DFT results

At the r2SCAN+rVV10 level, C<sub>16</sub>H<sub>22</sub>Cl<sub>6</sub>F<sub>2</sub>N<sub>2</sub>Sn (space group P-1) shows a formation energy from the elements of -0.4 eV atom⁻¹.
According to r2SCAN+rVV10, CsTl<sub>2</sub>HCl<sub>4</sub> (space group Fmm2) has a formation energy from the elements of -1.3 eV atom⁻¹.
At the r2SCAN+rVV10 level, C<sub>16</sub>H<sub>24</sub>N<sub>6</sub>O<sub>22</sub> (space group P-1) shows a formation energy from the elements of -0.8 eV atom⁻¹.
Measurements on MnS2 (hauserite, Pa-3) find a formation enthalpy of -223.8 kJ/mol (298.15 K). At the r2SCAN+rVV10 level, MnS2 (space group P63mc) shows a formation energy from the elements of -0.8 eV atom⁻¹.
According to r2SCAN+rVV10, La<sub>3</sub>As<sub>2</sub>P (space group Immm) has a formation energy from the elements of -1.8 eV atom⁻¹.
At the r2SCAN level, Sr<sub>2</sub>MgSnS<sub>5</sub> (space group Cmc2<sub>1</sub>) shows a formation energy from the elements of -1.6 eV atom⁻¹.
At the r2SCAN+rVV10 level, C16H16O2S (space group P-1) shows a formation energy from the elements of -0.2 eV atom⁻¹.
According to r2SCAN, MnCo<sub>2</sub>Pt<sub>9</sub> (space group P4/mmm) has a formation energy from the elements of -0.3 eV atom⁻¹.
At the r2SCAN+rVV10 level, BaNb<sub>3</sub>Te<sub>3</sub> (space group P2<sub>1</sub>/m) shows a formation energy from the elements of -0.9 eV atom⁻¹.
At the r2SCAN level, LaRhPtIn (space group P-6m2) shows a formation energy from the elements of -0.8 eV atom⁻¹.
According to r2SCAN, La<sub>4</sub>Y<sub>3</sub>Mg (space group P4/mmm) has a formation energy from the elements of 0.0 eV atom⁻¹.
At the r2SCAN level, SrAu<sub>3</sub>Ga (space group I4mm) shows a formation energy from the elements of -0.6 eV atom⁻¹.
At the r2SCAN level, Y6In2CO (space group Fm-3m) shows a formation energy from the elements of -1.2 eV atom⁻¹.
At the r2SCAN+rVV10 level, Cs3Zr2P5S18 (space group Cc) shows a formation energy from the elements of -0.9 eV atom⁻¹.
At the r2SCAN+rVV10 level, BaHfSeS<sub>2</sub> (space group P4/mmm) shows a formation energy from the elements of -2.0 eV atom⁻¹.
At the r2SCAN+rVV10 level, Rb<sub>2</sub>TlTeS (space group P2<sub>1</sub>/m) shows a formation energy from the elements of -0.9 eV atom⁻¹.
At the r2SCAN+U level, double perovskite Lu<sub>2</sub>NiMnO<sub>6</sub> shows a formation energy from the elements of -2.8 eV atom⁻¹.
According to r2SCAN+rVV10, Cs<sub>3</sub>CaPb<sub>2</sub>Cl<sub>9</sub> (space group P-3m1) has a formation energy from the elements of -2.1 eV atom⁻¹.
According to r2SCAN+rVV10, AcBaO2Br (space group #107) has a formation energy from the elements of -3.2 eV atom⁻¹.
At the r2SCAN level, PdZn<sub>5</sub> (space group Pmmn) shows a formation energy from the elements of -0.2 eV atom⁻¹.
According to r2SCAN+rVV10, Sr2AuSb (space group Fm-3m) has a formation energy from the elements of -1.1 eV atom⁻¹.
According to r2SCAN, MgRu<sub>3</sub>B<sub>4</sub> (space group Cmcm) has a formation energy from the elements of -0.3 eV atom⁻¹.
At the r2SCAN+U level, Ba3In2PuO9 (space group P-3m1) shows a formation energy from the elements of -2.7 eV atom⁻¹.
At the r2SCAN level, TlSr<sub>2</sub>IO<sub>6</sub> (space group R3) shows a formation energy from the elements of -1.7 eV atom⁻¹.